Computed values

We ran DFT-PBEsol on Ga substituting for Si (site 6 of 7) in Si7C3Ge4 (Imm2) (14.3% Ga) and found that its lattice constant a is 3.350 Å, its lattice constant b is 3.610 Å, its lattice constant c is 36.82 Å, its mean distance from the doped site to its 2 nearest neighbours is 2.070 Å and its change in volume per atom is 0.811 %.
When I substituting for Se (site 1 of 4) in WMoSe2Te2 (Pm) (25% I) is calculated with rev-vdW-DF2 (remark: doubtful: the average over energy may be far from the value at the Fermi level itself, and can even change the other way), the density of states within about 0.4 eV of the Fermi level is 0.327 states/eV per atom.
We ran DFT-PBEsol on a C substitutional on N (site 2 of 2) in a sheet of ScNbN2Br2 (C doping level: 12.5%) and found that its height between the outermost atoms is 5.747 Å, its mean distance from the doped site to its 4 nearest neighbours is 2.145 Å and its change in area per atom is 0.430 %.
We ran DFT-HSE06 on a (11-20) slab of CsRbI2 (~11 Å thick ({110} of the parent cubic lattice)) and found that its electron affinity is 1.6 eV.